Crystal	Space group	Case	Theory	Remark	Result
Sr₃InAlSi₂(010) surface	Imm2	thickness t = 4.8 Å	HSE12s	doubtful: it includes the strain energy of another functional's geometry	surface formation energy 0.7 J m-2
Ga₈N₃P₃Sb₂	Cm	Fe_Ga (site 3 of 8), with 6.25% iron	PBEsol+DMFT	-	largest persistent d-electron local moment in the paramagnet 2.894 μB; largest equal-time local magnetic moment of any d shell 3.004 μB
baddeleyite-type TiO2	P21/c	Ge substituting for O (3-fold site), 6.25% Ge	r2SCAN	-	lattice parameter along the a axis 5.046 Å; cell length b 4.936 Å; unit cell dimension c 5.052 Å; ⟨d⟩ from the doped site to its 3 NNs 2.047 Å; relative change in mean atomic volume 6.126 %
CoPdNi₂	I4̄m2	-	HISS	doubtful: the cells may be in different spin or electronic states, so their differences needn't come from the stated change	magnetic moment per atom 1.1 Bohr magnetons per atom
Cu₂In	Cmcm	neutral Cu_In, Cu-rich case, periodic cell with 36 atoms	HSE06	doubtful: it includes the strain energy of another functional's geometry	defect formation energy 0.1 eV
Te₂Se	P6₃mc	two-dimensional crystal, 1 monolayer	rVV10	-	cleavage energy 0.5 J m-2
Y3MoC3	Cmcm	neutral Mo vacancy, 28-atom cell	r2SCAN	-	DOS within ~0.4 eV of E_F 0.331 states/eV per atom
ordered Al₀.₅Ga₁.₅SeSTe	P1	-	MS-PBEl	doubtful: it includes the strain energy of another functional's geometry	energy relative to the composition-weighted average of Ga₂SeSTe and Al₂SeSTe in their Cc forms -4.579 meV atom⁻¹
ScPdGa4	P21/m	Zn substituting for Ga (5-fold site), 1 in 16	PET-MAD-S 1.6 (machine-learned potential)	-	substitutional energy 0.1 eV
Th5Pb3	P63/mcm	Mg substituting for Pb, 1 in 12	HSE03	-	DOS within ~0.4 eV of E_F 0.703 states/eV per atom
ordered Hg₀.₂₅Zn₀.₇₅Se	Pmn2₁	Cd_Zn (site 2 of 2), with 16.7% cadmium	HISS+SOC	-	theoretical width of the largest electronic gap close to E_F 1.842 eV; theoretical highest occupied to lowest unoccupied eigenvalue gap 1.842 eV
Mg3IrZn8	Cm	neutral Zn vacancy (site 2 of 4), 36-atom cell	HSE06	-	DOS within ~0.4 eV of E_F 0.165 states/eV per atom
MgHfNiCu	F4̄3m	-	SevenNet-0 (machine-learned potential)	-	average volume per atom 15 Å^3/atom
Cd2HgO3	R-3m	-	OFR2	doubtful: it includes the strain energy of another functional's geometry	ΔH_f -0.9 eV atom⁻¹
cubic boron arsenide(110) surface	F4̄3m	thickness t = 11.8 Å	PBEsol	-	surface formation energy 1.7 J m-2
In₃Al₄P₂As₅	Cm	-	r2SCAN+D3(BJ)-ATM	-	theoretical band gap 1.7 eV
TbIrSi₃	I4mm	-	r2SCAN	-	DOS within ~0.4 eV of E_F 0.628 states/eV per atom; spin polarization ratio near the Fermi energy -57.56 %; largest local magnetic moment (spin contribution) 5.949 μB
MgVSiO₅	Cc	neutral Si_V, 32-atom simulation cell, with respect to the elemental phases	r2SCAN	-	defect formation energy -0.3 eV
SrCu	P6₃/mmc	-	r2SCAN	-	lattice parameter along the a axis 4.272 Å; unit cell dimension c 15.79 Å
Ti5Ga11	P4mm	Nb substituting for Ti (site 5 of 5), 10% Nb	r2SCAN	-	DOS within ~0.4 eV of E_F 0.350 states/eV per atom
Ca₂Zn₃Al	Cm	Ag_Zn (site 1 of 3), with 16.7% silver	r2SCAN	-	lattice parameter along the a axis 10.46 Å; cell length b 4.561 Å; unit cell dimension c 7.377 Å; ⟨d⟩ from the doped site to its 10 NNs 3.026 Å; relative change in mean atomic volume 1.154 %
CrRuIr₆	P4/mmm	Ag_Ir (site 1 of 2), on 1 of 24 sublattice sites	PBEsol	-	substitutional energy 1.8 eV
Ta5Al3C	P-31m	Zn substituting for Al, 1 in 18	r2SCAN	-	substitutional energy 0.7 eV
Tl₃CoCl₅	I4/mcm	neutral V_Tl (10-fold site), supercell of 36 atoms	r2SCAN+rVV10	-	total magnetization of the cell 13 μB; largest local magnetic moment (spin contribution) 2.605 μB